Within LDA, BeZnTe<sub>2</sub> (#115) (+1.5% uniaxial strain along [001], other dimensions held) is found to have a calculated lowest direct bandgap of 1.886 eV.

aluminum monotelluride (#216) was studied in LDA, where its mean atomic volume equals 32.3 A^3/atom.